Calculated properties

[r²SCAN] cubic NiAu3Al8 (Pm-3m) (remark: doubtful; without LO-TO splitting): maximum zone-center phonon frequency (no LO-TO splitting) = 321 cm^-1
[r²SCAN] orthorhombic La2Mn2O3Te2 (Immm) (remark: without LO-TO splitting): maximum zone-center phonon frequency (no LO-TO splitting) = 434 cm^-1
[GGA-PBEsol] rhombohedral Ra2AsI (R-3m), uniaxial [11-20] strain of -3% (remark: without LO-TO splitting): maximum zone-center phonon frequency (no LO-TO splitting) = 133 cm^-1
[GGA-PBEsol] rhombohedral MgHg4Se2Te3 (R3m) (remark: without LO-TO splitting): maximum zone-center phonon frequency (no LO-TO splitting) = 258 cm^-1